Computed values

Calculations on Ba₃LaO₄(010) in C2/m (7.5 Å thin film) with hybrid DFT (HSE06) yield an electronic DOS in a window of about ±0.2 eV centered on the Fermi energy of 0.284 states/eV per atom. Calculations on a (100) surface slab of CaInN (around 11 Å in thickness, indices relative to the ordered structure's axes) with DFT (r2SCAN) yield an electronic DOS in a window of about ±0.2 eV centered on the Fermi energy of 0.158 states/eV per atom. Calculations on TiNbSb(100) in I4mm (8.8 Å thin film) with DFT (LDA) yield an electronic DOS in a window of about ±0.2 eV centered on the Fermi energy of 0.977 states/eV per atom. Calculations on a (10-10) surface slab of Co₂Ni₂Cu (ca. 8 Å thick, in the ordered crystal's own setting, outermost Ni sites occupied by Pt) with HSE12s yield an electronic DOS in a window of about ±0.2 eV centered on the Fermi energy of 0.229 states/eV per atom, a spin polarisation near the Fermi level of 5.71 % and a largest atomic spin magnetic moment of 2.398 μB. With DFT (r2SCAN), we obtain for TiRhZn(11-20) in P-3m1 (8.7 Å thin film) an electronic DOS in a window of about ±0.2 eV centered on the Fermi energy of 0.627 states/eV per atom. Calculations on a (001) film of LaPdGe2 (about 9 Å thick, with Y for the outermost La) with DFT (r2SCAN) yield an electronic DOS in a window of about ±0.2 eV centered on the Fermi energy of 0.457 states/eV per atom. With DFT (PBEsol), we obtain for Zr₂TaGe₂(100) in P4/mbm (3.5 Å thin film) an electronic DOS in a window of about ±0.2 eV centered on the Fermi energy of 1.531 states/eV per atom. Calculations on the (11-20) surface of Zr3TiAs4 in P3m1 (3.7 Å film) with hybrid DFT (HSE06) yield an electronic DOS in a window of about ±0.2 eV centered on the Fermi energy of 0.345 states/eV per atom. With HSE03, we obtain for Hf₂TaNbGe₂(100) in Immm (3.8 Å thin film) an electronic DOS in a window of about ±0.2 eV centered on the Fermi energy of 1.215 states/eV per atom. Calculations on Y₆ZnSe₅(010) in C2/m (6.1 Å thin film) with DFT (r2SCAN) yield an electronic DOS in a window of about ±0.2 eV centered on the Fermi energy of 0.529 states/eV per atom. Calculations on TaNiGe(001) in Pnma (10.7 Å thin film) with hybrid DFT (HSE06) yield an electronic DOS in a window of about ±0.2 eV centered on the Fermi energy of 0.478 states/eV per atom. Calculations on Mg₅Rh₆Sn(010) in Cmmm (19.7 Å thin film) with vdW-DF-cx (remark: doubtful) yield an electronic DOS in a window of about ±0.2 eV centered on the Fermi energy of 0.504 states/eV per atom. Calculations on Ta₂RuPt(001) in C2/m (4.8 Å thin film) with AM05 (remark: doubtful) yield an electronic DOS in a window of about ±0.2 eV centered on the Fermi energy of 1.016 states/eV per atom. Calculations on V₅Cr(100) in Cmmm (8.3 Å thin film) with DFT (PBEsol) yield an electronic DOS in a window of about ±0.2 eV centered on the Fermi energy of 1.394 states/eV per atom. With PBEsol+SOC, we obtain for the (0001) surface of CaIrO3 in R-3 (9.7 Å film) an electronic DOS in a window of about ±0.2 eV centered on the Fermi energy of 0.812 states/eV per atom, a largest atomic spin magnetic moment of 0.059 μB and a largest orbital moment magnitude on any atom of 0.023 μB. Calculations on the (100) surface of WRhPtNi in I-4m2 (7.6 Å film) with DFT (PBEsol) yield an electronic DOS in a window of about ±0.2 eV centered on the Fermi energy of 1.101 states/eV per atom. Calculations on Au₃Ag₄In₂ in C2/m with r2SCAN+SOC yield an electronic DOS in a window of about ±0.2 eV centered on the Fermi energy of 0.295 states/eV per atom. With DFT (LDA), we obtain for the (001) surface of BaIr2 in P4332 (5.0 Å film) an electronic DOS in a window of about ±0.2 eV centered on the Fermi energy of 0.925 states/eV per atom. Calculations on a (11-20) film of Zr2InN (about 10 Å thick (on the ordered crystal's own axes), with Bi for the outermost In) with hybrid DFT (HSE06) yield an electronic DOS in a window of about ±0.2 eV centered on the Fermi energy of 0.371 states/eV per atom. With N12, we obtain for Sc₄RhAu₂Ag(10-10) in R-3m (6.8 Å thin film) an electronic DOS in a window of about ±0.2 eV centered on the Fermi energy of 0.902 states/eV per atom. With hybrid DFT (HSE06), we obtain for a (001) surface slab of Pt₄NiCu₄ (around 7 Å in thickness, indices relative to the ordered structure's axes) an electronic DOS in a window of about ±0.2 eV centered on the Fermi energy of 0.468 states/eV per atom. With DFT (PBEsol), we obtain for Sc₂Ir₆B in Fm-3m an electronic DOS in a window of about ±0.2 eV centered on the Fermi energy of 0.445 states/eV per atom, a Voigt–Reuss–Hill shear modulus of 146.5 GPa, a VRH Young's modulus of 372.9 GPa, a C11 of 454.3 GPa, a C12 of 183.5 GPa and a C44 of 154.4 GPa. Calculations on Ti₅Nb(010) in Amm2 (6.5 Å thin film) with DFT (r2SCAN) yield an electronic DOS in a window of about ±0.2 eV centered on the Fermi energy of 1.472 states/eV per atom. With DFT (PBEsol), we obtain for the (11-20) surface of Mg2Pd4In3 in P-3m1 (6.8 Å film) an electronic DOS in a window of about ±0.2 eV centered on the Fermi energy of 0.406 states/eV per atom.